DFT results

wurtzite-stannite Cu2HgGeS4 [Pmn2_1, No. 31], +2.25% biaxial strain in the (010) plane, other dimensions held
functional: DFT (PBEsol)
theoretical direct band gap: 0.156 eV
expt.: unstrained Cu2HgGeS4 (high-temperature orthorhombic, Pmn21): band gap 1.6 eV

LiNaBi2Te4 [P2/m]
functional: HSE06 hybrid DFT
theoretical direct band gap: 1.748 eV